We ran SCAN on Sc4FeRuPd2 (P4/mmm) (remark: doubtful: it includes the strain energy of another functional's geometry) and found that its energy of mixing from Sc2RuPd and Sc2FePd in the P4/mmm structure is 4.513 meV/atom.
When Sc8Fe3RuPd4 (I4/mmm) is calculated with r2SCAN, the energy of mixing from Sc2RuPd and Sc2FePd in the P4/mmm structure is 2.754 meV/atom.